DFT results

## amorphous mixed oxide of indium, gallium and zinc in the atomic proportions 2:3:1, O atom (neighbours Ga at 1.83 Å (which has 4 O), Ga at 1.85 Å (4 O), In at 2.19 Å (6 O)), sample 1, generated by quenching, no defect introduced
r2SCAN ΔSCF results
remark: not checked against measurements; a learned potential made the glass
ΔE_B(O 1s) with respect to the pristine-film O average: 0.41 eV

## Cu (Fm-3m), (501) surface, unreconstructed, vicinal to (100)
RPBE on rescaled PBEsol geometries results
remark: not checked against measurements
E_vac − E_F: 4.21 eV
experimental value: Cu (Fm-3m): work function 4.59 eV

## clean (110) facet of Mo, reaction MoOCl4 → MoOCl4* (between the inhibitors) at a full inhibitor layer of butanal (bound by butanal → C4H7O* + ½ H2; 5.9 per nm²), less one molecule per cell,, 1.54 nm² of surface per supercell
r2SCAN+rVV10 results
remark: not checked against measurements; other bonds change too
reaction energy to the adsorbed products, relative to the separated reactants: -2.78 eV

## ZnO (wurtzite), Mg content 50% of cation sites, (0001)-oriented film at -1% biaxial strain, single Zn24Mg24O48 special quasirandom structure
r2SCAN results
remark: not checked against measurements
lattice parameter a: 3.222 angstrom
c: 5.206 angstrom

## O (interstitial) at the NiSi2/3C-SiC coincidence interface ((111)∥(111), both Si-terminated), Γ = 1/1.13 atoms/nm², 9:13 interface supercell, twisted by 13.9°, SiC lattice strained 2.9% and 2.9%
PBEsol results
remark: the same calculation in r2SCAN missed its lab check; an idealized interface, with no sites tried inside the SiC; the conductor would break within itself first; includes a transfer of charge that parted faces wouldn't have
Rice-Wang strengthening energy per solute atom (positive = strengthening, negative = embrittling), solute remaining on the SiC surface: -0.88 eV

## single H substituting for one O in amorphous In–W oxide of composition In:W = 14:1, two H–W bonds (1.79 Å, 2.09 Å), first O neighbour of H at 2.25 Å, defect in the +1 charge state
r2SCAN results
remark: a learned potential made the glass; this method's wavenumbers just missed their lab check
maximum harmonic vibrational wavenumber of H: 1807 cm⁻¹
Bader charge of H: -0.45 e

## the reaction Al(C2H5)Br* → AlBr* + C2H5* on Al-terminated Al3Ta(110)
r2SCAN+rVV10//rev-vdW-DF2 results
remark: the same calculation in rev-vdW-DF2 missed its lab check; the saddle has no imaginary mode on a rigid slab
activation energy (E_a) relative to the adsorbed reactant state: 0.92 eV

## reaction of GaF3 with SiH4 to form Ga(SiH3)F2 and HF in the gas phase
transition-state theory with Eckart tunneling on ωB97M-V//ωB97X-D3(BJ) results
remark: not checked against measurements
high-pressure-limit log₁₀(reaction efficiency per collision) at 100 °C: -19.0
high-pressure-limit log₁₀(reaction efficiency per collision) at 200 °C: -15.7
high-pressure-limit log₁₀(reaction efficiency per collision) at 300 °C: -13.4
high-pressure-limit log₁₀(reaction efficiency per collision) at 400 °C: -11.8

## oxygen interstitial (O_i) in amorphous In-Ga oxide with In:Ga = 1:5, E_F = E_c, μ = ½E(O2), O_a–O_b peroxo species when q = 0, r(O_a–Ga) = 1.91, 2.07 Å, r(O_b–Ga) = 1.98, 2.29 Å
HSE06 results
remark: a learned potential made the glass; not checked against measurements, and a related check on crystals missed; a single hole may be bound too weakly; one site in one model
energy of formation for charge state -1: 0.36 eV

## amorphous mixed oxide of indium, gallium and zinc in the atomic proportions 10:1:1, Ga atom (bonded to 5 O at 1.86 to 2.12 Å), sample 1, generated by quenching, no defect introduced
HSE06 on r2SCAN geometries results
remark: such values missed their lab check; a learned potential made the glass
⁷¹Ga quadrupole coupling constant (C_Q): -22.8 MHz

## Ta5As4 (I4/m), r2SCAN structure
r2SCAN with spin–orbit coupling results
⟨v_F⟩: 3.73 ×10⁵ m/s

## zinc blende ZnO doped with 16.7% Cd on the cation sites, zero stress, one Zn40Cd8O48 special quasirandom structure (SQS)
r2SCAN results
remark: not checked against measurements
lattice parameter a: 4.634 angstrom